Calculated properties

rev-vdW-DF2 run on SnSTe (R-3m) finished: density of states within about 0.2 eV of the Fermi level = 0.436 states/eV per atom